Calculated properties

monoclinic In3GaSe2S2 (Cm) / DFT-LDA / computed band-gap energy 0.97 eV
orthorhombic BaCu3O4 (Cmmm), ε_[001] = +3%, uniaxial / GGA-PBEsol / computed band-gap energy 0.00 eV
Ruddlesden-Popper Ba2SnO4, shear strain of +3% between the [001] and [100] directions / PBEsol0 / computed band-gap energy 5.35 eV
NaGaS2 (P-3m1), on the lattice of NaAlS2 / RS-DDH / computed band-gap energy 2.67 eV
orthorhombic Ga3AlPAs3 (Amm2), -0.75% (001) biaxial strain / DD-PBE0 / computed band-gap energy 1.51 eV
monoclinic SiGe2 (Cm) / SCAN / computed band-gap energy 0.72 eV
hexagonal GaAl2P3 (P63mc) / r2SCAN-L / computed band-gap energy 1.76 eV
monoclinic Ta5Mo (P2/m) / HSE / computed band-gap energy 0.00 eV